Computed values

compound, case, functional, change in nonlocal dispersion energy on adsorption [eV]
ZnMe2 adsorbed on bare Ir(111), "coverage 0.98 per nm², reacted: split into ZnCH3 (on Ir) and CH3 (on Ir), 1 Zn-C bond opened", r2SCAN+rVV10, -0.45